Computed values

copper(II) hexafluorozirconate in C2/m, #12 by mBEEF (remark: doubtful) => hole mass (harmonic mean over directions) 2.322 m_e
Li2NbO3 in C2/m by r2SCAN+D3(BJ)-ATM => hole mass (harmonic mean over directions) 1.936 m_e
ScSbS3 in P21/m by EV93 => hole mass (harmonic mean over directions) 0.649 m_e
LuCl2Br in C2/m by optB88-vdW => hole mass (harmonic mean over directions) 0.954 m_e